Ni7RhSi16 [Fm-3m], (3 3 1) surface, spin-restricted / DFT (r2SCAN) / specific surface energy 1.27 J m⁻²
FeTe2Zr6 [P-62m], (10-10) surface / DFT (r2SCAN) / specific surface energy 1.15 J m⁻²